First-principles data

compound, space group, case, functional, remark, result
gas-phase reaction RhCl(CO)2 → Rh(CO)2 + Cl, -, -, a collision-limit estimate on ωB97M-V//PBE0-D3(BJ) with Lindemann falloff, not checked against measurements, log10 of the upper-bound first-order rate constant (s⁻¹) at 300 °C under 100 Pa of N₂ -15.9
Si–C cleavage reaction of Si(OH)₃-CH₂SiH₃ (a cluster modeling SiC or SiCO) with HF in water, -, "no further explicit waters, etchant at 1 mol/L, an alternative to the lowest path found, direct path with no adduct", PBE0-D3(BJ)/SMD//B3LYP-D4, this method missed its lab check, Δ‡G at 25 °C (greatest increase from the reactants or any preceding local minimum) 157.2 kJ/mol
Cl-terminated Si(100)-(2×1) (one Cl per dimer atom), -, "surface Cl atom (bonded to Al of the adsorbate; 2.8 Å above the adsorbate-free surface's top heavy atom) beside reacted AlEt3 (split into C4H10AlCl (with Cl from the slab, with no bond to the surface) and C2H5 (on Si)), coverage 0.85 × 10¹⁴ cm⁻²", PBEsol ΔSCF on r2SCAN+rVV10 geometries, "its lab check passed, but had no case like this; other products may be lower", "Cl 2p3/2 core ionization energy (relative to the vacuum level of the surface with no adsorbate, calibrated using one experimental peak) 203.94 eV"
amorphous InGaZnO4 of low density (5.24 g/cm³), -, "O atom (neighbours In at 2.12 Å (which has 4 O), In at 2.15 Å (5 O), Zn at 2.15 Å (4 O); 2.22 Å from the defect) at an O vacancy (charge +2; the missing O was bonded to 1 In, 1 Ga and 1 Zn; nearest metals In at 1.8 Å, Zn at 2.1 Å, Ga at 2.5 Å, Zn at 2.8 Å and Zn at 3.1 Å)", r2SCAN ΔSCF, "not checked against measurements; a learned potential made the glass; includes a lasting rearrangement of the glass; without the cell's charged background, about 0.2 eV higher per unit of positive charge", oxygen 1s core-level binding energy minus its mean value in the film without defects 0.26 eV
low quartz (SiO₂), -, "N_{O}–Fᵢ complex, charge -1, C1 symmetry, local vibrational mode: the only one, an asymmetric Si-N-Si stretch, in a phonon gap", r²SCAN, "its lab check passed, but had no case like this", harmonic vibrational frequency 1023 1/cm; harmonic LVM frequency (defect nitrogen as ¹⁵N instead of ¹⁴N) 1002 1/cm
gas-phase reaction SiMe3(CH2tBu) → SiMe3 + CH2tBu, -, -, PBE0-D3(BJ), -, Si-C internuclear distance to the outgoing ligand in the undissociated reactant 1.891 Å; Σ(Wiberg-Mayer bond orders) to the leaving ligand 0.88; relaxed force constant of the bond that breaks 264 N/m; q_Bader(leaving ligand) in the reactant -0.70 e; electronic dissociation energy with fragments kept at their geometries in the reactant 407 kJ/mol
HF₂⁻-mediated Ge–Si bond scission in the SiGe model cluster GeH₂(SiH₃)-SiH₃ in water, -, "extra explicit H2O: 3, etchant: 1 mol/L, pathway: direct, no adduct", PBE0-D3(BJ)/SMD//B3LYP-D4, this method missed its lab check; the change with temperature is unreliable; ωB97M-V's barriers for Ge and SiGe are far above those from measured etch rates, base-10 logarithm of the per-bond Eyring rate in s⁻¹ at 80 °C and an etchant concentration of 1 mol L⁻¹ -12.9
NiSi, Pnma, point defect Feᵢ, r²SCAN, not checked against measurements; it pushes an atom of Ni off its site, impurity formation energy of Fe with μ_Fe = E_bulk(Fe) 1.29 eV
"second transition state in the aqueous cleavage of the Si-O bond of Si(OH)-O at a corner of the cage Si4O6, whose other corners bear H (a cluster model of SiO2) by OH⁻", -, "3 further explicit waters, etchant at 1 mol/L, associative path; at this point: Si-O breaks", ωB97M-V/SMD//B3LYP-D4, -, WBI(Si–O_leaving) 0.29; net atomic charge of the silicon centre from intrinsic atomic orbitals 1.86 e; net atomic charge of the leaving O from IAO population analysis -1.05 e
wurtzite AlN, P63mc, "S on N's site next to a vacancy of N, in the lowest form on its migration path", PBEsol, the pair may not be bound; a rival form or path lies close; not checked against measurements, "relaxation volume for q = +2, EF at the VBM 11.6 Å3; defect relaxation volume in charge state +2 at EF = E_CBM 24.8 Å3"
amorphous hydrogenated carbon (a-C:H) containing 36 at.% hydrogen (C₉₆H₅₄ model), -, "for a set of 5 structural models, each with 150 atoms", r2SCAN+rVV10, the glass is a bond-switching model, density 1.79 g/cm³
amorphous In-Ga-Zn oxide (In:Ga:Zn = 5:1:6), -, "In atom (with a share of the trapped electrons; neighbours O at 2.20, 2.21, 2.22, 2.30 and 2.45 Å; nearest metal Ga at 2.71 Å; 1.98 Å from the defect) at an O vacancy (charge 0; the missing O was bonded to 1 In, 1 Ga and 2 Zn; nearest metals Ga at 1.5 Å, In at 2.0 Å, Zn at 2.1 Å, Zn at 2.8 Å and Zn at 2.9 Å)", r2SCAN ΔSCF, not checked against measurements; a learned potential made the glass, indium 3d core-level binding energy minus its mean value in the film without defects -0.25 eV
In in place of one Ru atom 3.9 Å below the stepped Ru(10-15) surface, -, -, r2SCAN+rVV10 on rescaled rev-vdW-DF2 geometries, the same calculation in rev-vdW-DF2 missed its lab check on pure metals, "substitution energy of In for Ru (In referenced to gas-phase InH₃ minus 3/2 H₂, Ru to solid Ru) -1.26 eV"
elementary step HCOOH* → CHOH* + O* on F-covered Mo(110) with 7.1 preadsorbed F atoms per nm², -, 1.12 nm² surface supercell, harmonic transition-state theory on optB88-vdW//rev-vdW-DF2, "the same calculation in rev-vdW-DF2 missed its lab check on clean surfaces' barriers; the barrier may be too high, as the path starts above the reactants' lowest state; the layer rearranges into a higher form than its reference, and a lower one may exist; any barrier to entering the layer is left out", "log10 of the reactive sticking coefficient at 300 °C, neglecting site blocking by the layer 0.0"
SiGe (space group F-43m) doped with N to 1.5×10²¹ cm⁻³ (6.25% substitution of Si), -, "ordered alloy, periodically repeated neutral dopants, lattice constants fixed at the undoped r2SCAN values, no SOC", r²SCAN, not checked against measurements, height of the L valley above the bottom of the conduction band in the pure host 0.421 eV
pseudomorphic Ta on Mo(110), -, -, r2SCAN+rVV10, -, "misfit strain εm of the film, referenced to its own bcc (110) (tensile positive) -4.6 %"
SiC, F4̄3m, "primary C recoil, E_PKA = 46.9 eV, single run, coordination 4 Si, 184-atom box, 0 K, recoil angle ≈3° to [1̄1̄1̄] and 3° to a PKA-to-neighbor bond vector, impact parameter b = 0.1 Å for Si 1.9 Å ahead", RPBE on r2SCAN geometries, not checked against measurements, maximum potential energy along the trajectory relative to the perfect crystal 36.75 eV
one Ru atom on free-standing monolayer h-BN with a single B vacancy whose 3 rim atoms are replaced by O, -, -, RPBE on r2SCAN+rVV10 geometries, the same calculation in r2SCAN+rVV10 missed its lab check, "depth of the deepest binding site below the free-atom energy (positive if bound) 0.16 eV; relative energy of the permeation transition state (reference: isolated atom) 1.97 eV; ΔE at the most stable site, relative to an adatom on the defect-free sheet 0.19 eV; ΔETS for passing through the sheet (ref. adatom on pristine sheet) 2.31 eV"
breaking of the Si-N bond of the SiN_x model cluster SiF₃-N(SiH₃)₂ by the H₃PO₄/H₃O⁺ pair in water, -, "3 more waters included explicitly, 1 mol dm⁻³ etchant with its components already associated, proceeds associatively", B3LYP-D4/C-PCM, this method missed its lab check; ωB97M-V's Si-N barriers are far below those from measured etch rates, free energy difference at 25 °C between the two points that fix the ωB97M-V barrier (upper minus lower) 31.4 kJ/mol
clean Si(001)-2×1 terminated by a monolayer of Ge, -, "reaction Al (adatom) + Ge (top layer) → Al (top layer) + Ge (adatom) (an adatom's exchange into the top layer), surface cell area 2.36 nm²", RPBE//r2SCAN+rVV10, not checked against measurements, reaction energy (negative = exothermic) 0.02 eV
HNMe2 adsorbed on bare In0.5Ga0.5As(110), -, "molecular adsorption, coverage 0.69 nm⁻²", HSE06-D3//r2SCAN+rVV10, the same calculation in r2SCAN+rVV10 missed its lab check; the alloy is an ordered stand-in, adsorption energy (negative if bound) -1.50 eV
porous organosilicate glass (SiCOH) with two methyl groups to three Si (modelled as Si27C18O45H54), -, "reaction Si-CH3 + HCl → Si-Cl + CH4 of one molecule with one Si-CH3 bond, at one 1.84 Å bond picked as typical, with the attacked Si bonded to 3 O and 1 C, and the leaving C to 3 H and 1 Si at angles of 111°, 111° and 112° to the bond", PBE0-D3(BJ) on r2SCAN+rVV10 geometries, the glass is a bond-switching model, calculated HOMO–LUMO gap at Γ of the initial molecule-free cell 7.70 eV; calculated supercell band gap at Γ with the unreacted molecule nearby 7.73 eV; calculated Eg(Γ) at the transition state 6.38 eV; calculated Γ–Γ gap of the periodic cell in the product configuration 7.73 eV
hydrogenated amorphous silicon nitride (SiN:H) with 20% H (modelled as Si44N62H26), -, "reaction Si-N + H2S → Si-SH + H-N of one molecule with one Si-N bond, lowest found in a search over such bonds", rev-vdW-DF2 on r2SCAN+rVV10 geometries, the same calculation in r2SCAN+rVV10 missed its lab check on reaction energies; the glass is a bond-switching model; includes a lasting rearrangement of the glass, E(product) − E(empty glass) − E(free molecule) -0.83 eV
bare (110) face of tungsten, -, "reaction Hf(NMe2)4 → C8H23HfN4* + H* (by C-H scission; Hf(NMe2)4 = tetrakis(dimethylamido)hafnium) at a full inhibitor layer of 1,3-diisopropylimidazol-2-ylidene (bound by IiPr → C9H15N2* + ½ H2; 1.3 per nm²), 1.48 nm² surface unit cell", optB88-vdW//r2SCAN+rVV10, not checked against measurements, "ETS relative to the separated reactants -0.52 eV; ETS − EIS, with the adsorbed state as initial state (IS) 0.73 eV; ΔETS, inhibited minus uninhibited surface, each at its best site 2.41 eV; reaction energy with the products still adsorbed, referenced to the separated reactants -1.52 eV"
amorphous TiO2 with 4.1 OH per nm², -, "reaction O-H* + Mo(NtBu)2(NMe2)2 → O-Mo(NtBu)2(NMe2)* + HNMe2 (Mo(NtBu)2(NMe2)2 = bis(tert-butylimido)bis(dimethylamido)molybdenum), 1.46 nm² cell", HSE06-D3(BJ)//r2SCAN+rVV10, not checked against measurements; one patch of a glass that a learned potential made, "reaction energy with the products still adsorbed, referenced to the separated reactants -2.47 eV; ΔE_rxn (separated reactants → separated products) -0.78 eV; energy required to desorb the gaseous product 1.69 eV"
amorphous Al₂O₃ surface at a coverage of 7.2 F atoms per nm², -, "Al atom (bonded to 2 C, and to F of the surface) of intact adsorbed AlEt3, coverage 0.90 × 10¹⁴ cm⁻²", HSE06 ΔSCF on r2SCAN+rVV10 geometries, "its lab check passed, but had no case like this; one small patch, and a learned potential made the glass; the surface is metastable, as it has a lower form; partly dissociated, with a bond stretched by over 18%; a bond of the surface opens", ΔEB(Al 2p3/2) relative to the substrate line -0.79 eV
diamond (C), -, "point defect Al_{C}, charge 0, spin 1/2, about C3v symmetry, nucleus: C with 4 C at 1.54 Å, 2.73 Å from the atom with the most spin, mean of 3 alike", DD-PBE0 on HSE06 geometries, -, A_iso(¹³C) -3.14 MHz; ¹³C anisotropic hyperfine parameter b (A∥ = a + 2b) 0.57 MHz; ∫(ρ↑ − ρ↓) dV over the atom's Voronoi cell 0.000 electrons
pristine (100) surface of TiN, -, "reaction Ru(EtCp)(dmpd) → Ru(EtCp)* + dmpd* (Ru(EtCp)(dmpd) = (2,4-dimethylpentadienyl)(ethylcyclopentadienyl)ruthenium) at a full inhibitor layer of acetylacetone (enol) (bound by Hacac → C5H7O2* + ½ H2; 3.4 per nm²), less one molecule per cell,, supercell area 1.78 nm², p_gas = 10 Pa", transition-state theory on rev-vdW-DF2//r2SCAN+rVV10, "not checked against measurements; from a constrained structure, not a true saddle; its electronic state is in doubt; with estimated vibrations", "Arrhenius activation energy at 250 °C, relative to the adsorbed state 5.32 eV; log10 of the rate constant from the adsorbed state in s⁻¹ at 250 °C -37.7"
oxidative addition PtCl₂(CO)(g) + Si₂H₆(g) → Pt(SiH₃)₂Cl₂(CO)(g), -, -, transition-state theory with Eckart tunneling on r2SCAN-D4//ωB97X-D3(BJ), "the same calculation in ωB97M-V missed its lab check on rates; in ωB97M-V at 300 °C it's limited by collisions, so only an upper bound; overstated, as the saddle lies below the reactants; may be far slower at low pressure", log10 k_HPL at 100 °C (k in cm³/molecule/s) -9.5; log10 k_HPL at 200 °C (k in cm³/molecule/s) -9.5; log10 k_HPL at 300 °C (k in cm³/molecule/s) -9.4; log10 k_HPL at 400 °C (k in cm³/molecule/s) -9.6
W substituting for Co at the Σ11 (113)[1-10] symmetric tilt grain boundary in fluorite CoSi2, -, 2.13 solute atoms per nm², r2SCAN + Landauer transport, this method missed its lab check on pure metals' clean boundaries; may not be converged, ΔRA relative to the clean boundary -0.16 fΩ m²; RA product 1.83 fΩ m²; 1 − T̄ (T̄ = mean electron transmission probability) 59.5 %; G/A (Landauer) 0.3252 ×10¹⁵ S/m²
amorphous Si3N4 with 4.3 NH2 and 4.3 NH per nm², -, "tetrakis(dimethylamido)hafnium adsorbed on a full inhibitor layer of 1,2,4-triazole (bound by triazole + NH2* → C2H2N3* + NH3; 3.4 per nm²), 1.16 nm² cell", transition-state theory on optB88-vdW//r2SCAN+rVV10, not checked against measurements; one patch of a glass that a learned potential made; the slab has a lower form; with estimated vibrations, "Arrhenius activation energy Ea,des for desorption of the intact molecule, T = 250 °C 1.29 eV; log10 of the molecular desorption rate constant in s⁻¹ at 150 °C 8.2; log10 of the molecular desorption rate constant in s⁻¹ at 250 °C 11.2"
amorphous In-Ga oxide (In:Ga = 2:1), -, "Ga atom (bonded to 4 O at 1.82 to 1.90 Å), defect-free, quenched sample 2", r²SCAN, such values missed their lab check; a learned potential made the glass, C_Q (e²qQ/h) of ⁷¹Ga 16.6 MHz; quadrupole asymmetry parameter η 0.83